Computed values

r2SCAN+rVV10 gives tetragonal Ni₃P(110) on top of hexagonal AuSn(0001) a separation work of 1.82 J m⁻², a shortest interatomic distance across the interface of 2.42 Å and a contact potential across the interface of 0.53 eV. r2SCAN+rVV10 predicts that R-3c AlF3(0001) on P63/mmc BaAgSb(0001) has a separation work of 1.10 J m⁻², a shortest interatomic distance across the interface of 2.47 Å and an interface dipole barrier of 4.57 eV. r2SCAN+rVV10 predicts that orthorhombic BaTiO₃(100) on top of tetragonal LaCuOSe(102) has a separation work of 1.49 J m⁻², a shortest interatomic distance across the interface of 1.94 Å and an interface dipole barrier of 0.57 eV. r2SCAN+rVV10 gives orthorhombic NiGe(001) on top of cubic CaO(100) (remark: this method failed a lab check: work of separation) a separation work of 1.05 J m⁻². r2SCAN+rVV10 predicts that cubic Rh₂P(110) on top of cubic MgAg(110) has a separation work of 2.55 J m⁻², a shortest interatomic distance across the interface of 2.53 Å and a contact potential across the interface of 0.75 eV. r2SCAN+rVV10 predicts that hexagonal Sc₅Ge₃(101̄1) on top of tetragonal CoSn₂(101) has a separation work of 2.14 J m⁻², a shortest interatomic distance across the interface of 2.34 Å and a contact potential across the interface of -1.03 eV. r2SCAN+rVV10 gives cubic TaN(100) on top of tetragonal ZrSiSe(001) a separation work of 1.39 J m⁻², a shortest interatomic distance across the interface of 2.76 Å and a contact potential across the interface of -2.09 eV. r2SCAN+rVV10 gives hexagonal MoP(101̄1) on top of orthorhombic BaAg₂(112) a separation work of 2.07 J m⁻², a shortest interatomic distance across the interface of 2.58 Å and a contact potential across the interface of 1.62 eV. r2SCAN+rVV10 predicts that hexagonal CaAgAs(0001) on top of orthorhombic Sr₂PdO₃(001) has a separation work of 0.63 J m⁻², a shortest interatomic distance across the interface of 2.27 Å and an interface dipole barrier of 0.40 eV. r2SCAN+rVV10 predicts that P42/mnm RuO2(100) on I-42d ZnGeP2(110) (remark: this method failed a lab check: work of separation) has a separation work of 1.62 J m⁻². r2SCAN+rVV10 predicts that Cr(110) on YSi(111) (CrB structure) has an ideal work of separation (W_sep) of 3.12 J m⁻², an adhesion work (no more than twice the surface energy of the metal) of 3.12 J m⁻², a contact angle (CA) of 90 deg and a separation between the metal and substrate slabs of 2.05 Å. r2SCAN+rVV10 gives P63/mmc WS2(0001) on P-3m1 TiS2(0001) a separation work of 0.32 J m⁻², a shortest interatomic distance across the interface of 3.29 Å and an interface dipole barrier of -0.41 eV. r2SCAN+rVV10 predicts that tetragonal Ba₂HfS₄(110) on top of trigonal Ag₂BaS₂(101̄1) has a separation work of 0.60 J m⁻², a shortest interatomic distance across the interface of 2.47 Å and an interface dipole barrier of 0.87 eV. r2SCAN+rVV10 predicts that Pnma TiSi(001) on P-3m1 Ag2F(01-11) has a separation work of 2.37 J m⁻², a shortest interatomic distance across the interface of 1.93 Å and a contact potential across the interface of -0.79 eV. r2SCAN+rVV10 predicts that hexagonal LiO(101̄0) on top of orthorhombic Cu₃AsS₄(010) has a separation work of 0.27 J m⁻², a shortest interatomic distance across the interface of 2.48 Å and an interface dipole barrier of -1.34 eV. r2SCAN+rVV10 predicts that rhombohedral MoS₂(0001) on top of rhombohedral MgCN₂(011̄2) has a separation work of 0.33 J m⁻², a shortest interatomic distance across the interface of 3.05 Å and an interface dipole barrier of 0.15 eV.